Simulation summary

With HSE06 + Boltzmann transport with a constant relaxation time, we obtain for CaAg (Cmcm) (r2SCAN structure, axes a < c < b) (remark: the same calculation in r2SCAN missed its lab check on Hall coefficients for a constant mean free path; a component's sign depends on the scattering that is assumed) an ordinary weak-field Hall coefficient at 295 K (negative if electron-like) (field along a) of -0.636 ×10⁻¹⁰ m³/C, an ordinary weak-field Hall coefficient at 295 K (negative if electron-like) (field along b) of -1.04 ×10⁻¹⁰ m³/C, an ordinary weak-field Hall coefficient at 295 K (negative if electron-like) (field along c) of -1.21 ×10⁻¹⁰ m³/C and an ordinary weak-field Hall coefficient at 295 K (negative if electron-like) (averaged over directions) of -0.962 ×10⁻¹⁰ m³/C.

With PBEsol + Boltzmann transport with a constant relaxation time, we obtain for LuAg2 (I4/mmm) (r2SCAN structure) (remark: the same calculation in r2SCAN missed its lab check on Hall coefficients for a constant mean free path) an ordinary weak-field Hall coefficient at 295 K (negative if electron-like) (field along a) of -3.61 ×10⁻¹⁰ m³/C, an ordinary weak-field Hall coefficient at 295 K (negative if electron-like) (field along c) of 0.571 ×10⁻¹⁰ m³/C and an ordinary weak-field Hall coefficient at 295 K (negative if electron-like) (averaged over directions) of -2.22 ×10⁻¹⁰ m³/C.

With HSE06 + Boltzmann transport with a constant mean free path, we obtain for LiPdGa2 (Fm-3m, cubic) (r2SCAN-relaxed structure) (remark: the same calculation in r2SCAN missed its lab check) an ordinary weak-field Hall coefficient at 295 K (negative if electron-like) of 1.69 ×10⁻¹⁰ m³/C.

With r²SCAN + Boltzmann transport with a constant mean free path, we obtain for LuPd3 (Pm-3m) (r2SCAN structure) (remark: this method missed its lab check) an ordinary weak-field Hall coefficient at 295 K (negative if electron-like) of 3.12 ×10⁻¹⁰ m³/C.

With HSE06 + Boltzmann transport with a constant relaxation time, we obtain for InBi (P4/nmm) (r2SCAN structure) (remark: the same calculation in r2SCAN missed its lab check on Hall coefficients for a constant mean free path; without dispersion, so weakly bound layers or chains may lie too far apart; the mean Hall coefficient's sign depends on the scattering that is assumed) an ordinary weak-field Hall coefficient at 295 K (negative if electron-like) (field along a) of -9.16 ×10⁻¹⁰ m³/C, an ordinary weak-field Hall coefficient at 295 K (negative if electron-like) (field along c) of -5.68 ×10⁻¹⁰ m³/C and an ordinary weak-field Hall coefficient at 295 K (negative if electron-like) (averaged over directions) of -8.00 ×10⁻¹⁰ m³/C.

With r²SCAN + Boltzmann transport with a constant mean free path, we obtain for Al4Ca (I4/mmm, tetragonal) (r2SCAN-relaxed structure) (remark: this method missed its lab check; the mean Hall coefficient's sign depends on the scattering that is assumed; the bands' parts of the mean Hall coefficient nearly cancel, so unequal scattering could change even its sign; so anisotropic that a polycrystal's value can lie far from the mean) an ordinary weak-field Hall coefficient at 295 K (negative if electron-like) (field along a) of -3.74 ×10⁻¹⁰ m³/C, an ordinary weak-field Hall coefficient at 295 K (negative if electron-like) (field along c) of -1.27 ×10⁻¹⁰ m³/C and an ordinary weak-field Hall coefficient at 295 K (negative if electron-like) (averaged over directions) of -2.92 ×10⁻¹⁰ m³/C.

With r²SCAN + Boltzmann transport with a constant mean free path, we obtain for La3Al (Pm-3m, cubic) (r2SCAN-relaxed structure) (remark: this method missed its lab check; the lattice has imaginary phonons at 295 K in one or more functionals) an ordinary weak-field Hall coefficient at 295 K (negative if electron-like) of -1.04 ×10⁻¹⁰ m³/C.

With PBEsol + Boltzmann transport with a constant relaxation time, we obtain for LaGa6 (P4/nbm, tetragonal) (r2SCAN-relaxed structure) (remark: the same calculation in r2SCAN missed its lab check on Hall coefficients for a constant mean free path; so anisotropic that a polycrystal's value can lie far from the mean) an ordinary weak-field Hall coefficient at 295 K (negative if electron-like) (field along a) of -12.6 ×10⁻¹⁰ m³/C, an ordinary weak-field Hall coefficient at 295 K (negative if electron-like) (field along c) of -2.13 ×10⁻¹⁰ m³/C and an ordinary weak-field Hall coefficient at 295 K (negative if electron-like) (averaged over directions) of -9.13 ×10⁻¹⁰ m³/C.

With HSE06 + Boltzmann transport with a constant relaxation time, we obtain for PdBe5 (F-43m, cubic) (r2SCAN-relaxed structure) (remark: the same calculation in r2SCAN missed its lab check on Hall coefficients for a constant mean free path) an ordinary weak-field Hall coefficient at 295 K (negative if electron-like) of 20.7 ×10⁻¹⁰ m³/C.

Calculations on Y3PbC (Pm-3m, cubic) (r2SCAN-relaxed structure) with PBEsol + Boltzmann transport with a constant relaxation time (remark: the same calculation in r2SCAN missed its lab check on Hall coefficients for a constant mean free path) yield an ordinary weak-field Hall coefficient at 295 K (negative if electron-like) of -9.26 ×10⁻¹⁰ m³/C.

With r²SCAN + Boltzmann transport with a constant mean free path, we obtain for Hf3Cu4Si2 (P-62m, hexagonal) (r2SCAN-relaxed structure) (remark: this method missed its lab check; the mean Hall coefficient's sign depends on the scattering that is assumed; the bands' parts of the mean Hall coefficient nearly cancel, so unequal scattering could change even its sign) an ordinary weak-field Hall coefficient at 295 K (negative if electron-like) (field along a) of -5.77 ×10⁻¹⁰ m³/C, an ordinary weak-field Hall coefficient at 295 K (negative if electron-like) (field along c) of 6.36 ×10⁻¹⁰ m³/C and an ordinary weak-field Hall coefficient at 295 K (negative if electron-like) (averaged over directions) of -1.73 ×10⁻¹⁰ m³/C.

With PBEsol + Boltzmann transport with a constant relaxation time, we obtain for pentaniobium trisilicide (I4/mcm, tetragonal) (r2SCAN-relaxed structure) (remark: the same calculation in r2SCAN missed its lab check on Hall coefficients for a constant mean free path) an ordinary weak-field Hall coefficient at 295 K (negative if electron-like) (field along a) of -5.01 ×10⁻¹⁰ m³/C, an ordinary weak-field Hall coefficient at 295 K (negative if electron-like) (field along c) of -8.26 ×10⁻¹⁰ m³/C and an ordinary weak-field Hall coefficient at 295 K (negative if electron-like) (averaged over directions) of -6.09 ×10⁻¹⁰ m³/C.

Calculations on SrNi12B6 (R-3m) (r2SCAN structure) with r²SCAN + Boltzmann transport with a constant mean free path (remark: this method missed its lab check; the bands' parts of the mean Hall coefficient nearly cancel, so unequal scattering could change even its sign) yield an ordinary weak-field Hall coefficient at 295 K (negative if electron-like) (field along a) of -1.30 ×10⁻¹⁰ m³/C, an ordinary weak-field Hall coefficient at 295 K (negative if electron-like) (field along c) of -0.489 ×10⁻¹⁰ m³/C and an ordinary weak-field Hall coefficient at 295 K (negative if electron-like) (averaged over directions) of -1.03 ×10⁻¹⁰ m³/C.

Calculations on HfMoSi (Pnma, orthorhombic) (crystal structure from r2SCAN, cell edges b, a, c in order of increasing length) with HSE06 + Boltzmann transport with a constant relaxation time (remark: the same calculation in r2SCAN missed its lab check on Hall coefficients for a constant mean free path; a component's sign depends on the scattering that is assumed) yield an ordinary weak-field Hall coefficient at 295 K (negative if electron-like) (field along a) of -1.19 ×10⁻¹⁰ m³/C, an ordinary weak-field Hall coefficient at 295 K (negative if electron-like) (field along b) of -8.26 ×10⁻¹⁰ m³/C, an ordinary weak-field Hall coefficient at 295 K (negative if electron-like) (field along c) of 5.83 ×10⁻¹⁰ m³/C and an ordinary weak-field Hall coefficient at 295 K (negative if electron-like) (averaged over directions) of -1.21 ×10⁻¹⁰ m³/C.

Calculations on C15 CsBi2 (r2SCAN-relaxed structure) with PBEsol + Boltzmann transport with a constant relaxation time (remark: the same calculation in r2SCAN missed its lab check on Hall coefficients for a constant mean free path; without dispersion, so weakly bound layers or chains may lie too far apart) yield an ordinary weak-field Hall coefficient at 295 K (negative if electron-like) of -0.078 ×10⁻¹⁰ m³/C.

With HSE06 + Boltzmann transport with a constant relaxation time, we obtain for RhGa3 (Cmcm, orthorhombic) (crystal structure from r2SCAN, cell edges a, c, b in order of increasing length) (remark: the same calculation in r2SCAN missed its lab check on Hall coefficients for a constant mean free path) an ordinary weak-field Hall coefficient at 295 K (negative if electron-like) (field along a) of 4.11 ×10⁻¹⁰ m³/C, an ordinary weak-field Hall coefficient at 295 K (negative if electron-like) (field along b) of 2.63 ×10⁻¹⁰ m³/C, an ordinary weak-field Hall coefficient at 295 K (negative if electron-like) (field along c) of 1.49 ×10⁻¹⁰ m³/C and an ordinary weak-field Hall coefficient at 295 K (negative if electron-like) (averaged over directions) of 2.75 ×10⁻¹⁰ m³/C.

With r²SCAN+SOC + Boltzmann transport with a constant mean free path, we obtain for hafnium tritelluride (P21/m, monoclinic) (crystal structure from r2SCAN, cell edges b, a, c in order of increasing length) (remark: the same calculation in r2SCAN missed its lab check; without dispersion, so weakly bound layers or chains may lie too far apart; so anisotropic that a polycrystal's value can lie far from the mean; numerically unsure, as it hardly conducts in one direction) an ordinary weak-field Hall coefficient at 295 K (negative if electron-like) (averaged over directions) of -2.35 ×10⁻¹⁰ m³/C.

With r²SCAN + Boltzmann transport with a constant relaxation time, we obtain for fluorite-type AuGa2 (r2SCAN-relaxed structure) (remark: this method missed its lab check on Hall coefficients for a constant mean free path) an ordinary weak-field Hall coefficient at 295 K (negative if electron-like) of 1.05 ×10⁻¹⁰ m³/C.

With r²SCAN+SOC + Boltzmann transport with a constant mean free path, we obtain for YNi2Al3 (P6/mmm, hexagonal) (r2SCAN-relaxed structure) (remark: the same calculation in r2SCAN missed its lab check; the mean Hall coefficient's sign depends on the scattering that is assumed) an ordinary weak-field Hall coefficient at 295 K (negative if electron-like) (field along a) of 1.54 ×10⁻¹⁰ m³/C, an ordinary weak-field Hall coefficient at 295 K (negative if electron-like) (field along c) of -10.4 ×10⁻¹⁰ m³/C and an ordinary weak-field Hall coefficient at 295 K (negative if electron-like) (averaged over directions) of -2.42 ×10⁻¹⁰ m³/C.

With r²SCAN+SOC + Boltzmann transport with a constant relaxation time, we obtain for Au2Be (I4/mmm, tetragonal) (r2SCAN-relaxed structure) (remark: the same calculation in r2SCAN missed its lab check on Hall coefficients for a constant mean free path; the mean Hall coefficient's sign depends on the scattering that is assumed) an ordinary weak-field Hall coefficient at 295 K (negative if electron-like) (field along a) of -0.496 ×10⁻¹⁰ m³/C, an ordinary weak-field Hall coefficient at 295 K (negative if electron-like) (field along c) of -0.175 ×10⁻¹⁰ m³/C and an ordinary weak-field Hall coefficient at 295 K (negative if electron-like) (averaged over directions) of -0.389 ×10⁻¹⁰ m³/C.

Calculations on Mg5In2 (Ibam, orthorhombic) (after r2SCAN structural relaxation, unit cell with c < a < b) with PBEsol + Boltzmann transport with a constant relaxation time (remark: the same calculation in r2SCAN missed its lab check on Hall coefficients for a constant mean free path) yield an ordinary weak-field Hall coefficient at 295 K (negative if electron-like) (field along a) of -1.38 ×10⁻¹⁰ m³/C, an ordinary weak-field Hall coefficient at 295 K (negative if electron-like) (field along b) of -1.56 ×10⁻¹⁰ m³/C, an ordinary weak-field Hall coefficient at 295 K (negative if electron-like) (field along c) of -0.580 ×10⁻¹⁰ m³/C and an ordinary weak-field Hall coefficient at 295 K (negative if electron-like) (averaged over directions) of -1.17 ×10⁻¹⁰ m³/C.

With r²SCAN + Boltzmann transport with a constant relaxation time, we obtain for LiCaSi2 (Pnma) (r2SCAN structure, axes b < a < c) (remark: this method missed its lab check on Hall coefficients for a constant mean free path; so anisotropic that a polycrystal's value can lie far from the mean) an ordinary weak-field Hall coefficient at 295 K (negative if electron-like) (field along a) of 5.20 ×10⁻¹⁰ m³/C, an ordinary weak-field Hall coefficient at 295 K (negative if electron-like) (field along b) of 19.9 ×10⁻¹⁰ m³/C, an ordinary weak-field Hall coefficient at 295 K (negative if electron-like) (field along c) of 4.45 ×10⁻¹⁰ m³/C and an ordinary weak-field Hall coefficient at 295 K (negative if electron-like) (averaged over directions) of 9.84 ×10⁻¹⁰ m³/C.

Calculations on Lu4Ni13C4 (Cmmm) (r2SCAN structure, axes c < a < b) with PBEsol + Boltzmann transport with a constant relaxation time (remark: the same calculation in r2SCAN missed its lab check on Hall coefficients for a constant mean free path; a component's sign depends on the scattering that is assumed) yield an ordinary weak-field Hall coefficient at 295 K (negative if electron-like) (field along a) of 2.11 ×10⁻¹⁰ m³/C, an ordinary weak-field Hall coefficient at 295 K (negative if electron-like) (field along b) of 9.43 ×10⁻¹⁰ m³/C, an ordinary weak-field Hall coefficient at 295 K (negative if electron-like) (field along c) of 2.18 ×10⁻¹⁰ m³/C and an ordinary weak-field Hall coefficient at 295 K (negative if electron-like) (averaged over directions) of 4.57 ×10⁻¹⁰ m³/C.

With HSE06 + Boltzmann transport with a constant mean free path, we obtain for ZrNi2Al5 (I4/mmm) (r2SCAN structure) (remark: the same calculation in r2SCAN missed its lab check; so anisotropic that a polycrystal's value can lie far from the mean) an ordinary weak-field Hall coefficient at 295 K (negative if electron-like) (field along a) of 2.88 ×10⁻¹⁰ m³/C, an ordinary weak-field Hall coefficient at 295 K (negative if electron-like) (field along c) of 1.11 ×10⁻¹⁰ m³/C and an ordinary weak-field Hall coefficient at 295 K (negative if electron-like) (averaged over directions) of 2.29 ×10⁻¹⁰ m³/C.

Calculations on BaRhIn2 (Cmcm) (r2SCAN structure, axes a < c < b) with PBEsol + Boltzmann transport with a constant relaxation time (remark: the same calculation in r2SCAN missed its lab check on Hall coefficients for a constant mean free path) yield an ordinary weak-field Hall coefficient at 295 K (negative if electron-like) (field along a) of -1.28 ×10⁻¹⁰ m³/C, an ordinary weak-field Hall coefficient at 295 K (negative if electron-like) (field along b) of 4.59 ×10⁻¹⁰ m³/C, an ordinary weak-field Hall coefficient at 295 K (negative if electron-like) (field along c) of 1.79 ×10⁻¹⁰ m³/C and an ordinary weak-field Hall coefficient at 295 K (negative if electron-like) (averaged over directions) of 1.70 ×10⁻¹⁰ m³/C.

With r²SCAN+SOC + Boltzmann transport with a constant mean free path, we obtain for YAuSi (P63/mmc, hexagonal) (r2SCAN-relaxed structure) (remark: the same calculation in r2SCAN missed its lab check; the mean Hall coefficient's sign depends on the scattering that is assumed) an ordinary weak-field Hall coefficient at 295 K (negative if electron-like) (field along a) of -5.17 ×10⁻¹⁰ m³/C, an ordinary weak-field Hall coefficient at 295 K (negative if electron-like) (field along c) of 3.79 ×10⁻¹⁰ m³/C and an ordinary weak-field Hall coefficient at 295 K (negative if electron-like) (averaged over directions) of -2.18 ×10⁻¹⁰ m³/C.

Calculations on Sc3GaC (Pm-3m, cubic) (r2SCAN-relaxed structure) with HSE06 + Boltzmann transport with a constant mean free path (remark: the same calculation in r2SCAN missed its lab check; its Fermi surface is small, so slight doping could change this greatly) yield an ordinary weak-field Hall coefficient at 295 K (negative if electron-like) of -175 ×10⁻¹⁰ m³/C.

With HSE06 + Boltzmann transport with a constant relaxation time, we obtain for Ca2Pd3Ge (R-3m) (r2SCAN structure) (remark: the same calculation in r2SCAN missed its lab check on Hall coefficients for a constant mean free path; a component's sign depends on the scattering that is assumed) an ordinary weak-field Hall coefficient at 295 K (negative if electron-like) (field along a) of -1.99 ×10⁻¹⁰ m³/C, an ordinary weak-field Hall coefficient at 295 K (negative if electron-like) (field along c) of -1.74 ×10⁻¹⁰ m³/C and an ordinary weak-field Hall coefficient at 295 K (negative if electron-like) (averaged over directions) of -1.91 ×10⁻¹⁰ m³/C.

With r²SCAN + Boltzmann transport with electron-phonon scattering, we obtain for ZrIn3 (I4/mmm, tetragonal) (remark: this method missed its lab check on Hall coefficients for a constant mean free path; so anisotropic that a polycrystal's value can lie far from the mean) an ordinary weak-field Hall coefficient at 295 K (negative if electron-like) (field along a) of -4.52 ×10⁻¹⁰ m³/C, an ordinary weak-field Hall coefficient at 295 K (negative if electron-like) (field along c) of -2.02 ×10⁻¹⁰ m³/C, an ordinary weak-field Hall coefficient at 295 K (negative if electron-like) (averaged over directions) of -3.69 ×10⁻¹⁰ m³/C and a phonon-limited Hall mobility at 295 K (from the means over directions) of 23 cm²/(V s).

With r²SCAN+SOC + Boltzmann transport with a constant relaxation time, we obtain for LuCuAs2 (P4/nmm, tetragonal) (r2SCAN-relaxed structure) (remark: the same calculation in r2SCAN missed its lab check on Hall coefficients for a constant mean free path; the mean Hall coefficient's sign depends on the scattering that is assumed; so anisotropic that a polycrystal's value can lie far from the mean) an ordinary weak-field Hall coefficient at 295 K (negative if electron-like) (field along a) of -12.3 ×10⁻¹⁰ m³/C, an ordinary weak-field Hall coefficient at 295 K (negative if electron-like) (field along c) of 0.294 ×10⁻¹⁰ m³/C and an ordinary weak-field Hall coefficient at 295 K (negative if electron-like) (averaged over directions) of -8.12 ×10⁻¹⁰ m³/C.

Calculations on Pt2Te3 (R-3m, rhombohedral) (r2SCAN-relaxed structure) with PBEsol + Boltzmann transport with a constant mean free path (remark: the same calculation in r2SCAN missed its lab check; without dispersion, so weakly bound layers or chains may lie too far apart; so anisotropic that a polycrystal's value can lie far from the mean) yield an ordinary weak-field Hall coefficient at 295 K (negative if electron-like) (field along a) of 2.92 ×10⁻¹⁰ m³/C, an ordinary weak-field Hall coefficient at 295 K (negative if electron-like) (field along c) of 7.31 ×10⁻¹⁰ m³/C and an ordinary weak-field Hall coefficient at 295 K (negative if electron-like) (averaged over directions) of 4.38 ×10⁻¹⁰ m³/C.

With r²SCAN+SOC + Boltzmann transport with a constant relaxation time, we obtain for Pt2Al3 (P-3m1, trigonal) (r2SCAN-relaxed structure) (remark: the same calculation in r2SCAN missed its lab check on Hall coefficients for a constant mean free path) an ordinary weak-field Hall coefficient at 295 K (negative if electron-like) (field along a) of 4.35 ×10⁻¹⁰ m³/C, an ordinary weak-field Hall coefficient at 295 K (negative if electron-like) (field along c) of 4.99 ×10⁻¹⁰ m³/C and an ordinary weak-field Hall coefficient at 295 K (negative if electron-like) (averaged over directions) of 4.56 ×10⁻¹⁰ m³/C.